DFT results

r2SCAN+rVV10 gives one S atom on free-standing monolayer h-BN with a vacancy cluster of one B and its three nearest neighbours (activated complex for permeation) (remark: bonds of the sheet break open; within the noise) a harmonic wavenumber of the guest with the sheet held still, 3rd highest mode, negative if imaginary of -11 cm⁻¹.

r2SCAN+rVV10 predicts that a single Br atom on suspended graphene containing a Stone–Wales defect (at the landing position) has a guest harmonic frequency ω (highest mode, sheet held rigid) of 121 cm⁻¹.

r2SCAN+rVV10 predicts that one NO molecule on monolayer h-BN (free-standing) with a bicyclic 10-atom pore, one H on each of its 8 edge atoms (at the top of the barrier to passing through, sides of the relaxed defect inequivalent, one called upper) (remark: within the noise) has a 4th highest harmonic wavenumber of the guest species (membrane atoms fixed) of 90 cm⁻¹, a 5th highest harmonic wavenumber of the guest species (membrane atoms fixed) of 50 cm⁻¹ and an imag. freq. along the path (fixed sheet) of 72 cm⁻¹.